Calculated properties

## Ru (0001), bare, WF6 adsorbed, 1.01 nm² cell
transition-state theory on rev-vdW-DF2//r²SCAN+rVV10 results
remark: this method missed its lab check on desorption
Arrhenius E_des for intact molecular desorption at 250 °C: 0.53 eV
base-10 logarithm of the rate constant for desorption of the intact molecule in s⁻¹ at 150 °C: 10.6
base-10 logarithm of the rate constant for desorption of the intact molecule in s⁻¹ at 250 °C: 11.8
base-10 logarithm of the rate constant for desorption of the intact molecule in s⁻¹ at 350 °C: 12.6